DFT results

* wurtzite AlN (P63mc), point defect Ni_Al, charge -2, spin 1/2, about Cs symmetry, nucleus: Al with 4 N at 1.88 to 1.89 Å, 5.06 Å from the atom with the most spin: PBEsol on HSE06 geometries (remark: the isotropic part lacks core polarization) ²⁷Al isotropic hyperfine coupling constant 5.11 MHz, ²⁷Al dipolar hyperfine coupling b (A_∥ = a_iso + 2b) 0.52 MHz